ZrOs2 on 6H-SiC(0001) by r2SCAN with HSE06 band edges (remark: this method failed its lab check) → electron barrier 0.83 eV, hole barrier 2.08 eV